Calculated properties

With rev-vdW-DF2, we obtain for the reaction Cu(P(CH3)3)(acac)* → Cu(acac)* + P(CH3)3* on Al-terminated θ-CuAl2(001) precovered with 15.9 Al per nm² (1.83 nm² cell, acac: acetylacetonate) (remark: this method missed its lab check on clean surfaces' barriers; an adsorbed state may be short-lived) an ETS − EIS, with the adsorbed reactant as initial state of 0.38 eV. Calculations on the reaction C2H5* → CH3CH* + H* on Al/Ru-terminated RuAl(110) with r2SCAN+rVV10//rev-vdW-DF2 (remark: the same calculation in rev-vdW-DF2 missed its lab check; the slab's lower magnetic state isn't used) yield an ETS − EIS, with the adsorbed reactant as initial state of 0.21 eV. Calculations on the reaction Al(CH3CH(CH2)CH3)(hfac)* → Al(hfac)* + CH3CH(CH2)CH3* on Al/Cu-terminated η2-CuAl(001) (axes b < c < a) (hfac: hexafluoroacetylacetonate) with rev-vdW-DF2 (remark: this method missed its lab check) yield an ETS − EIS, with the adsorbed reactant as initial state of 1.79 eV. With optB88-vdW//rev-vdW-DF2, we obtain for the reaction Al(N(CH3)2)3* → Al(N(CH3)2)2* + N(CH3)2* on Al/Ni-terminated NiAl(110) precovered with 12.2 Al per nm² (periodic surface cell of 1.64 square nanometres) (remark: the same calculation in rev-vdW-DF2 missed its lab check on clean surfaces' barriers) an ETS − EIS, with the adsorbed reactant as initial state of 0.66 eV, an apparent activation energy relative to the gas-phase reactant of -1.84 eV and a transition-state destabilisation relative to the clean surface, both energies referenced to the gas (positive = less stable) of 0.14 eV. With r2SCAN+rVV10//rev-vdW-DF2, we obtain for CF_ad → Cad + F_ad on the (100) surface of Rh (remark: the same calculation in rev-vdW-DF2 missed its lab check) an ETS − EIS, with the adsorbed reactant as initial state of 0.99 eV. Calculations on the dissociation of adsorbed HCN into adsorbed CH and N on the Si/Ti-terminated Ti5Si3(0001) surface with RPBE//rev-vdW-DF2 (remark: the program warned about an electronic state) yield an ETS − EIS, with the adsorbed reactant as initial state of 1.60 eV and an apparent activation energy relative to the gas-phase reactant of -1.63 eV. With optB88-vdW//rev-vdW-DF2, we obtain for the reaction Ru(EtCp)(dmpd)* → Ru(dmpd)* + (EtCp)* on Ru(10-15) precovered with 1.2 dmpd per nm² (1.69 nm² cell, dmpd: 2,4-dimethylpentadienyl) (remark: the same calculation in rev-vdW-DF2 missed its lab check on clean surfaces' barriers; the barrier may be far too high, as the path may not begin at the reactant's lowest pose) an ETS − EIS, with the adsorbed reactant as initial state of 0.53 eV and an apparent activation energy relative to the gas-phase reactant of -1.60 eV. Calculations on the surface reaction CH3CH2I(ads) → C2H5(ads) + I(ads) on Cp-covered Ir(111) (1.9 Cp nm⁻²) (periodic surface cell of 1.61 square nanometres) with r2SCAN+rVV10//rev-vdW-DF2 (remark: the same calculation in rev-vdW-DF2 missed its lab check on clean surfaces' barriers; the layer has a lower arrangement that the search missed; further bonds break past the saddle) yield an ETS − EIS, with the adsorbed reactant as initial state of 0.28 eV and a reverse reaction barrier with respect to separately adsorbed products of 1.84 eV. Calculations on the reaction Ni(iPr-amd)2* → Ni(iPr-amd)* + iPr-amd* on Ni/Si-terminated NiSi(111) precovered with 0.6 iPr-amd per nm² (1.54 nm² cell, iPr-amd: N,N'-diisopropylacetamidinate) with rev-vdW-DF2 (remark: this method missed its lab check on clean surfaces' barriers; the surface itself rearranges; the layer rearranges into a higher form than its reference, and a lower one may exist; DFT didn't follow the whole path) yield an ETS − EIS, with the adsorbed reactant as initial state of 1.19 eV and an apparent activation energy relative to the gas-phase reactant of -1.32 eV. With r2SCAN+rVV10//rev-vdW-DF2, we obtain for dissociation of adsorbed SiH3N(CH3)2 into SiH2N(CH3)2* and H* on Si-terminated MoSi2(112) (tetragonal phase) bearing 2.4 (CH3)3CN per nm² (periodic surface cell of 1.65 square nanometres) (remark: the same calculation in rev-vdW-DF2 missed its lab check on clean surfaces' barriers) an ETS − EIS, with the adsorbed reactant as initial state of 1.23 eV and an apparent activation energy relative to the gas-phase reactant of 0.84 eV. With RPBE//rev-vdW-DF2, we obtain for SiH2Cl2* dissociating to SiHCl2* + H* on Co/Si-terminated CoSi(100) at 1.3 iPr-amd/nm² (1.56 nm² cell, iPr-amd: N,N'-diisopropylacetamidinate) (remark: it may split as it lands) an ETS − EIS, with the adsorbed reactant as initial state of 0.29 eV. Calculations on the surface reaction CH3CH2OH_ads → CH3CH2O_ads + H_ads on Mo(110) with 8.9 × 10¹⁴ cm⁻² of preadsorbed Cl (periodic surface cell of 1.12 square nanometres) with rev-vdW-DF2 (remark: this method missed its lab check on clean surfaces' barriers) yield an ETS − EIS, with the adsorbed reactant as initial state of 0.76 eV and an apparent activation energy relative to the gas-phase reactant of 0.50 eV.